DFT results

## K2Ag4BiAs in Pmm2
r²SCAN+SOC results
calculated band gap E<sub>g</sub>: 0.00 eV

## monoclinic Ca<sub>2</sub>HfVSb<sub>4</sub> (calcium hafnium vanadium antimonide) in P2/m, at the lattice parameters of Ca<sub>2</sub>HfZrSb<sub>4</sub>
PBEsol+DMFT results
largest long-lived d-shell local moment in the paramagnetic state: 2.177 μ_B
maximum instantaneous local moment of a d shell: 2.633 μ_B

## orthorhombic BeMn<sub>2</sub>O<sub>3</sub> (beryllium manganese oxide) in Imm2
HSE06 results
remark: not the ground state
reciprocal of the direction-averaged inverse hole effective mass: 1.004 m_e
largest local spin magnetic moment μ<sub>spin</sub>: 4.258 μ_B

## rhombohedral Al<sub>8</sub>PAs<sub>5</sub>Sb<sub>2</sub> in R3m
HSE06 results
remark: doubtful: it includes the strain energy of another functional's geometry
formation energy per atom: -0.52 eV per atom

## rhombohedral K<sub>2</sub>LiP (potassium lithium phosphide) in R3m
HSEsol results
average electron effective mass: 0.21 m_e

## L10 VPt, (100) in-plane biaxial strain of +4.5%
r2SCAN results
mean density of states in a window of roughly ±0.2 eV centred on E<sub>F</sub>: 0.743 states/eV per atom
mean magnitude of the group velocity on the Fermi surface: 4.378 10⁵ m/s
strain energy: 97.15 meV/atom
mean biaxial stress (tension positive): 22.47 GPa

## tetragonal Al<sub>6</sub>P<sub>2</sub>As<sub>3</sub>Sb in P-4m2
r2SCAN results
formation energy per atom: -0.58 eV per atom

## InGaAl2N4 (indium gallium aluminum nitride) in R-3m, (0001) in-plane biaxial strain of -1%
HSE06 results
calculated band gap E<sub>g</sub>: 3.53 eV

## cubic Sc<sub>2</sub>Rh<sub>6</sub>B (scandium rhodium boride) in Fm-3m
PET-MAD-S 1.6 (machine-learned potential) results
softest optical mode frequency at q = 0 (negative if unstable): 105.4 cm-1

## trigonal Mg<sub>2</sub>Al<sub>2</sub>Te<sub>4</sub>Se in P-3m1, -1% strain applied along the [1-100] axis
r²SCAN+rVV10 results
atomic volume: 28.3 Å³/atom

## tetragonal In<sub>4</sub>PAs<sub>2</sub>Sb in P-4m2
HSE06 results
calculated band gap E<sub>g</sub>: 0.36 eV

## Ba2LaRuO6 in P-1, No. 2, 4 GPa
r2SCAN results
remark: not the ground state
softest optical mode frequency at q = 0 (negative if unstable): 51.47 cm-1

## coesite (silicon dioxide) in C2/c, (010) in-plane biaxial strain of +1%
r²SCAN+D4 results
mean clamped-ion dielectric constant: 2.527
orientationally averaged refractive index in the long-wavelength limit: 1.590
experimental value: unstrained SiO2 (coesite, C2/c): refractive index 1.6 (at 589 nm); unstrained SiO2 (phase not stated): electronic permittivity 2.3 (square of refractive index)

## monoclinic bismuth sulfide bromide (BiSBr) in P2<sub>1</sub>/m, (100) in-plane biaxial strain of +0.8%
MACE-MPA-0+D3(BJ) (machine-learned potential) results
softest optical mode frequency at q = 0 (negative if unstable): 40.16 cm-1

## orthorhombic La<sub>2</sub>Zn<sub>3</sub>Ge (lanthanum zinc germanide) in Pmm2
r2SCAN results
cell parameter a: 4.237 Å
cell length b: 4.334 Å
c: 7.664 Å
volumetric mass density: 6.449 g/cc
average nearest-neighbour interatomic distance: 2.757 Å

## tetragonal Ca<sub>2</sub>LaNbO<sub>6</sub> (calcium lanthanum niobium oxide) in I4/m
HLE16 results
remark: doubtful
reciprocal of the direction-averaged inverse hole effective mass: 2.080 m_e